Simulation summary

fourth transition state in the aqueous cleavage of the Hf-O bond of Hf(OH)2F-OHf(OH)3 (a cluster model of HfO2) by H2O2 (keeping its O-O bond), 3 further explicit waters, etchant at 1 mol/L, a path on which the metal first binds the new group; at this point: Hf-O breaks / B3LYP-D4/C-PCM / d(Hf–O) for the bond to the leaving group: 3.160 Å / unsigned wavenumber of the imaginary mode: 106 1/cm
GaN(10-10), with one NH2 on each top Ga and one H on each top N, reaction N-H* + SiH3(NiPr2) → N-SiH3* + HNiPr2 (first ligand exchange), 0.99 nm² cell / rev-vdW-DF2//r2SCAN+rVV10 (remark: r2SCAN+rVV10 missed its lab check on barriers; a higher saddle may lie on the way) / reaction barrier with respect to the adsorbed initial state: 0.98 eV / E(TS) − E(separated reactants): 0.45 eV / E(TS) − E(adsorbed products): 0.80 eV / overall ΔE‡ including the desorption step (greatest rise from any state to any that follows it): 0.98 eV
SiH₃CH₃* → SiH₂CH₃* + H* on Si-terminated C54-TiSi₂(111) with 10.3 Cl/nm² preadsorbed, 1.36 nm² cell / optB88-vdW//rev-vdW-DF2 (remark: the same calculation in rev-vdW-DF2 missed its lab check on clean surfaces' barriers; the layer has a lower arrangement that the search missed; the barrier may be too high, as the path starts above the reactants' lowest state; the surface itself rearranges; counts from the reactant's rearranged layer; the top may be too high, as its layer is in a higher form than the reactant's; may include a further rebuilding of the surface; it binds differently on the clean surface; the clean surface's value is doubtful) / change in transition-state energy from the clean surface, with both energies relative to the gas: 1.65 eV
corundum (Al₂O₃), tungsten-on-aluminum substitution (WAl), net spin 1 μB at charge +2 and 2 μB at charge +1 / r2SCAN (remark: a lower state was found; such energies were too low in their lab check) / vertical emission energy for radiative capture of an electron by the defect in charge state +2: 3.51 eV / vertical optical transition energy for electron ionization at q = +1: 5.80 eV / photon energy of vertical emission on hole capture at charge +1, if radiative: 1.35 eV / E_abs for hole photoemission to the valence band from q = +2 (vertical): 3.64 eV